Calculated properties

r2SCAN + SOC run on monoclinic Au3SnP7 in P21/m, monoclinic (remark: The undoped crystal's own electrons and holes change the coefficient by 10 μV/K or more up to 10¹⁹ per cm³ at 300 K, up to 10²⁰ at 600 K and up to 10²⁰ at 900 K, and the second set's often at heavier doping and lower temperature too. Those values, of which some even have their sign reversed, hang on the gap, and on giving electrons and holes the same relaxation time. r2SCAN usually makes a gap too narrow. HSE06 gives these bands a gap of 0.47 eV) finished: carrier concentration n = p in the undoped material at room temperature = 1.2e+18 per cm³, carrier concentration n = p in the undoped material at 600 K = 1.2e+19 per cm³, carrier concentration n = p in the undoped material at 900 K = 3.4e+19 per cm³